Computed values

Calculations on the Σ67 (337)[1-10] symmetric tilt grain boundary in fcc Ag with LAK + Landauer transport (remark: the same calculation in r2SCAN missed its lab check; a lower structure may exist; may depend on the cell's size; the boundary changed form in its last relaxation) yield a specific resistance of 0.0867 fΩ m², a mean electron reflection probability of 7.01 % and a Landauer conductance per unit area of 0.8090 ×10¹⁵ S/m².

Calculations on an O vacancy in an Mo(110)–m-HfO$_{2}$(010)–Mo(110) sandwich containing 5.6 surplus O atoms per nm² (interface 2, m-HfO$_{2}$ side, 9.9 Å from the electrode's surface plane, site bonded to 3 Hf, 9.4×10¹³ /cm²) with LAK (remark: one site in one model; not checked against measurements) yield a formation energy with the electron reservoir at the electrode Fermi level and O$_{2}$ molecules as the atomic reservoir of 6.77 eV, a ΔE$_{scav}$ for O from this site to an interstitial position in the bulk-like part of the electrode (< 0 favourable) of 6.11 eV and an E(O moved to nearer interface) − E(O at this site) of 2.97 eV.